Compound & System & Method & Remark & Stable charge state q at E$_{F}$ = E$_{V}$ (amorphous Si$_{3}$N$_{4}$) [e] & q at E$_{F}$ = E$_{CBM}$ of amorphous Si$_{3}$N$_{4}$ [e] \\
\hline
Si dangling bond with three N back-bonds plus an added Br atom near the interface between SiO$_{2}$ and Si$_{3}$N$_{4}$ & 6.8 Å from interface 1 on the amorphous Si$_{3}$N$_{4}$ side & HISS & one site in one model; shallow levels aren't counted; a lower structure may be missing; the passivant doesn't stay bonded at the defect; the defect moves or rebonds away from this site; a nearby site is lower; a lower state of another sort isn't counted; its rebonding leaves an atom further out short of a bond & 2 & 0.00 \\